DFT results

ωB97X-D3(BJ) gives gaseous WCl4(NH2) (name: amidotetrachlorotungsten) a shortest W-Cl distance (center to ligand) of 2.252 Å, a longest W-Cl distance (center to ligand) of 2.310 Å, a W-N distance of 1.887 Å, a smallest Cl-W-Cl angle of 91 degrees, a largest Cl-W-Cl angle of 175 degrees and a smallest Cl-W-N angle of 87 degrees.
r2SCAN molecular dynamics gives the recoil ejection of SiCl3 from the surface of HCl-modified H-Si(111) (originally one H on each top Si, 5.2 HCl/nm² added) (center-of-mass impulse on SiCl₃ along the outward normal, with its Si atom 1.72 Å below the highest atom and 1 Si-Si bond to the substrate, cell area 1.15 nm², T = 0 K) (remark: not checked against measurements) an outward kinetic energy left to the SiCl3(SiH2) once it has escaped (estimated after a recoil of 6.102 eV) of 0.24 eV.
ωB97M-V//ωB97X-D3(BJ) predicts that the gas-phase ion-pair formation e⁻ + Si(OH)(OMe)3 → Si(OMe)3⁺ + OH⁻ + e⁻ (remark: not checked against measurements) has a thermochemical threshold energy at 0 K of 10.19 eV.
RPBE on rescaled r2SCAN geometries predicts that O in an interstitial position in hexagonal Ti [P6₃/mmc] (lowest-energy site, O coordinated by 6 Ti, relative to gas-phase O₂) (remark: the same calculation in r2SCAN missed its lab check on heats of solution) has a solution energy (without zero-point energy) of -5.09 eV and a solution energy (with zero-point energy from r2SCAN) of -5.05 eV.
r2SCAN ΔSCF on r2SCAN+rVV10 geometries predicts that a C atom (bonded to H, C and N; 3.0 Å above the adsorbate-free surface's top heavy atom) of intact adsorbed imidazole on bare TiN(100) (coverage 0.86 per nm²) (remark: its lab check passed, but had no case like this; the hole is probably overscreened in this small cell) has a core-level C 1s binding energy (from the Fermi level, calibrated to one measured line) of 286.40 eV.
r2SCAN+rVV10//rev-vdW-DF2 predicts that adsorbed CH₃CH(C)NCHCNC(CH₂)CH₂ on Ni(111) (remark: the same calculation in rev-vdW-DF2 missed its lab check) has a formation energy (against CH4(g), NH3(g) and H2(g)) of 9.93 eV.
harmonic transition-state theory on optB88-vdW//rev-vdW-DF2 gives the elementary step RhCl(PF₃)₂* + H* → Rh(PF₃)₂* + HCl* on Al/Rh-terminated RhAl(110) (remark: the same calculation in rev-vdW-DF2 missed its lab check on barriers; only an estimate, as no saddle converged) a log10 of the forward rate constant in s⁻¹ (200 °C, per site at unit coverages) of 7.9, a log10 of the forward rate constant in s⁻¹ (300 °C, per site at unit coverages) of 9.0, a log10 of the forward rate constant in s⁻¹ (400 °C, per site at unit coverages) of 9.7 and a log10 of the backward rate constant in s⁻¹ (300 °C, per site at unit coverages) of 12.9.
HSE06 predicts that YNb6Sn6 [P6/mmm] (r2SCAN structure) has a product ρλ of resistivity and mean free path (constant mean free path, along a) of 46.1 ×10⁻¹⁶ Ω m², a product ρλ of resistivity and mean free path (constant mean free path, along c) of 57.1 ×10⁻¹⁶ Ω m² and a product ρλ of resistivity and mean free path (constant mean free path, from the conductivity's mean over directions) of 49.3 ×10⁻¹⁶ Ω m².
r2SCAN predicts that a self-supporting film (orientation (100), thickness 1.11 nm) of cubic W [Im3̄m] (7-layer slab) (remark: the relaxation wasn't fully converged; magnetic here, unlike the bulk, perhaps spuriously; functionals differ widely on its moments) has a largest atomic magnetic moment of 0.43 μB, a lowest atomic magnetic moment (negative if opposed to the largest) of -0.08 μB and a net sum of the atomic magnetic moments (per 7-atom cell) of 0.80 μB.
PBEsol predicts that randomly located niobium vacancy defects (V_Nb) in tetragonal Al₃Nb [I4/mmm] (D0_22 phase, defects on 12% of Nb sites, or 3.1 per 100 total sites) has a shortest distance from Nb to the nearest Nb of 3.77 Å, a shortest distance from Nb to the nearest Al of 2.68 Å and a shortest distance from Al to the nearest Al of 2.66 Å.
r2SCAN gives a Zn atom (bonded to 4 O; 2.66 Å from the defect) at interstitial H (charge +1; as a hydroxyl; nearest metals Ga at 2.4 Å, Ga at 2.6 Å, Zn at 2.7 Å, Zn at 2.9 Å and In at 3.2 Å) in reduced-density amorphous InGaZnO₄ (ρ = 4.75 g cm⁻³) (remark: such values missed their lab check; a learned potential made the glass) a quadrupole coupling C_Q of ⁶⁷Zn of 31.5 MHz and a field-gradient asymmetry η of 0.20.
LAK on r2SCAN geometries gives a Zn atom (neighbours O at 1.90, 1.91, 1.98 and 2.11 Å; nearest metal In at 3.06 Å; 2.87 Å from the defect) at interstitial H (charge +1; as a hydroxyl; nearest metals In at 2.6 Å, In at 2.7 Å, Zn at 2.9 Å, In at 2.9 Å and In at 3.1 Å) in non-crystalline In–Ga–Zn oxide with [In]:[Ga]:[Zn] = 3:1:1 (remark: such values missed their lab check; a learned potential made the glass) a quadrupole coupling C_Q of ⁶⁷Zn of 33.7 MHz and a field-gradient asymmetry η of 0.13.
r2SCAN + Landauer transport predicts that the Si-terminated fluorite NiSi2(111) / one sheet of graphene / Si-terminated fluorite NiSi2(111) junction (listed from the bottom up, matched at 3:7:3 surface cells, strained by up to 0.7%, each crystal's close-packed rows turned from the last one's by 11° then 11°, the two leads aligned, taking the sheet's zigzag rows) (remark: this method missed its lab check on sharp joins of pure metals; an idealized interface; tunneling, so only an order of magnitude) has a specific resistance of 230 fΩ m², a mean electron reflection probability of 99.3 % and a Landauer conductance per area of 0.004320 ×10¹⁵ S/m².
RPBE//rev-vdW-DF2 gives the elementary step CH₃NH* + * → CH₃N* + H* on θ-CuAl₂(001) with Al termination an activation barrier from the adsorbed reactant of 1.22 eV.
transition-state theory on r2SCAN+rVV10 with PBEsol's prefactor predicts that Mo/Mo(100), single adatom (remark: this method missed its lab check on barriers; the search for paths was incomplete; a lower route may have been missed; a saddle lies slightly off the traced path; probably depends on the cell's size; the slab's magnetism may be an artefact; the prefactor is assumed, and may be tenfold off) has a rate per path of exchange with a surface atom (25 °C) of 2.9e-14 s⁻¹, a rate per path of exchange with a surface atom (100 °C) of 5e-09 s⁻¹, a rate per path of exchange with a surface atom (250 °C) of 0.0046 s⁻¹ and a rate per path of exchange with a surface atom (400 °C) of 9.4 s⁻¹.
PBEsol gives Zr-doped wurtzite Zn₀.₆₇Mg₀.₃₃O with Zr on 4.17% of cation sites and charge-compensating vacancies on 4.17% of cation sites (no applied stress, one SQS realization with cell contents Zn₂₈Mg₁₆Zr₂O₄₈, uniformly poled (one domain)) (remark: the same calculation in r2SCAN+rVV10 missed its lab check) a piezoelectric constant d33 of 28.8 pm/V, a piezoelectric constant d31 of -11.1 pm/V, a piezoelectric constant d15 of -8.9 pm/V and a piezoelectric constant d33,f of a clamped film (along c) of 12.66 pm/V.
ωB97X-D3(BJ) gives gaseous HfCl3(SMe)⁻ (doublet, anion of: trichloro(methanethiolato)hafnium) a zero-point energy of 1.141 eV.
HSE06 (partly with r2SCAN force constants) + T-matrix and Boltzmann transport gives a Be-for-Si substitution in 4H-SiC (4H polytype, Si(h) site, q = -2, no phonon-carrier scattering, defect concentration 1×10²⁰ cm⁻³, directionally averaged) (remark: the same calculation in r2SCAN missed its lab check on dopants that give free carriers; the change in the bonds probably reaches beyond the atoms calculated) a lattice thermal conductivity at 300 K (with only the defect's mass change) of 397 W/(m K).
ωB97X-D3(BJ) gives gaseous SiFBr2I (name: dibromofluoroiodosilane) a F-Si-I angle of 109 degrees.
PBEsol ΔSCF on r2SCAN+rVV10 geometries gives a C atom (in C4F5; bonded to F and C, and to O of the surface) of reacted hexafluorobutadiene (split into F (on Ru) and C4F5 (on O and Ru)) on Ru(0001) slab with an ordered (2×2) overlayer of O adatoms in threefold hcp positions (¼ monolayer) (adsorbed at a surface density of 0.99 × 10¹⁴ per cm²) (remark: its lab check passed, but had no case like this; other products may be lower) a core-level C 1s binding energy (from the Fermi level, calibrated to one measured line) of 287.65 eV.
vdW-DF2 predicts that TiCl4 adsorbed on bare TiC(100) (coverage 0.82 per nm², intact) has a shortest bond from adsorbate Ti to surface C of 1.96 Å.
HSE06 on r2SCAN geometries predicts that an O atom (bonded to 1 In, 1 Ga and 1 Zn at 1.88 to 2.13 Å) in non-crystalline In–Ga–Zn oxide with [In]:[Ga]:[Zn] = 1:4:1 (pristine, quenched model 2) (remark: such values missed their lab check; a learned potential made the glass) has a quadrupole coupling C_Q of ¹⁷O of 2.67 MHz.
HISS predicts that O interstitial in amorphous Ga-Zn-O (Ga:Zn = 2:1) (at a site where it rests at charge 0 as a peroxide ion, with O bonded to Ga at 1.92 Å, Zn at 1.96 Å, and O bonded to Ga at 1.87 Å) (remark: a learned potential made the glass; not checked against measurements, and a related check on crystals missed; one site in one model) has a transition level below conduction band (0/-2) of 2.29 eV and a transition level above valence band (0/-2) of 1.41 eV.
ωB97M-V//PBE0-D3(BJ) gives the gas-phase reaction Si2H6 → 2 SiH3 (remark: not checked against measurements) a reaction enthalpy at 298 K of 323.8 kJ/mol.
r2SCAN+rVV10 gives antipolar Pbca HfO₂ co-doped with 12.5% Ta on the cation sublattice and 6.25% N on the anion sublattice (cell and ions relaxed to zero stress, single Hf₂₈Ta₄O₆₀N₄ SQS cell) an effective coordination number of O of 3.4 and a mean bond length of O of 2.126 Å.
r2SCAN ΔSCF on r2SCAN+rVV10 geometries predicts that a C atom (in C5MoO5; bonded to O and Mo; one of 3 alike) of the adsorbed product of the step Mo(CO)6 → Mo(CO)5* + CO* on uncovered (111) face of copper (adsorbed at a surface density of 1.14 × 10¹⁴ per cm²) (remark: not checked against measurements; the product may have lower forms) has a core-level C 1s binding-energy shift (relative to C bonded to O and Mo in gaseous hexacarbonylmolybdenum, after adding the adsorbate-free surface's work function) of -2.52 eV, an initial-state part of the C 1s shift (relative to C bonded to O and Mo in gaseous hexacarbonylmolybdenum, after adding the adsorbate-free surface's work function) of 0.00 eV and a final-state (screening) part of the C 1s shift (relative to C bonded to O and Mo in gaseous hexacarbonylmolybdenum, after adding the adsorbate-free surface's work function) of -2.52 eV.
harmonic transition-state theory on rev-vdW-DF2 predicts that the dissociation of adsorbed BF into adsorbed B and F on Rh(211) (remark: this method missed its lab check on barriers) has a log10 of the forward rate constant in s⁻¹ (200 °C) of -4.3, a log10 of the forward rate constant in s⁻¹ (300 °C) of -1.3, a log10 of the forward rate constant in s⁻¹ (400 °C) of 0.8 and a log10 of the backward rate constant in s⁻¹ (300 °C, per site at unit coverages) of 5.8.
TASK gives oxygen interstitial close to the amorphous HfO₂/amorphous InGaZn₄O₇ interface (3.3 Å into the amorphous InGaZn4O7 from interface 1, bonded to 1 O + 2 Zn at charge 0, bonded to 1 Hf + 3 Zn at charge -2) (remark: one site in one model; a metastable level in HSE06; the glass itself may hold the carrier; includes a wider rearrangement of the stack; the defect moves or rebonds away from this site; not converged with the cell's size; its depth differs with its charge; the same calculation in HSE06 missed its lab check) a transition level above valence band of amorphous InGaZn4O7 (-1/-2) of 0.36 eV.
r2SCAN+rVV10 with PBEsol's Born charges and ε∞ predicts that perovskite SrTiO3 with 1 Mg for Sr in 8 formula units (stress-free, space group Amm2, pseudocubic axes a ≤ b ≤ c, single domain at 0 K and fixed strain) (remark: this method missed its lab check; the cell is polar, so this may be a frozen ferroelectric's response; omits the quantum motion that keeps real SrTiO3 non-polar) has a permittivity between fields of ±1 MV/cm (along a) of 118, a polarization induced by 1 MV/cm (along a) of 10.33 μC/cm² and an energy density stored at 1 MV/cm (along a) of 4.53 J/cm³.
HISS + transition-state theory with a kT/h prefactor gives an N vacancy near the interface of pseudomorphic Al0.25Ga0.75N on GaN(0001) (1.0 Å into the Al0.25Ga0.75N from interface 1, the Ga face, (0001), of GaN against Al0.25Ga0.75N, total charge +2, reaction: H in the N vacancy → the vacancy + H on a nearby anion) (remark: one path at one site in one model; the products have a lower arrangement; not checked against measurements) a log10 of the zero-point-corrected reverse rate per second (at 125 °C) of 2.8 and a log10 of the zero-point-corrected reverse rate per second (at 400 °C) of 7.1.
PBE0-D3(BJ) gives gaseous VCl3(OEt) a dipole moment of 3.46 D, a HOMO energy of -7.55 eV, a theoretical HOMO-LUMO gap of 3.63 eV, a zero-point energy of 195.8 kJ/mol, a standard entropy at 298 K of 437 J/(mol K) and a harmonic wavenumber of the strongest infrared band of 1084 cm-1.
ωB97M-V//ωB97X-D3(BJ) predicts that the gas-phase ion-pair formation e⁻ + GeMeI → GeI⁺ + CH3⁻ + e⁻ (remark: not checked against measurements) has a thermochemical threshold energy at 0 K of 9.78 eV.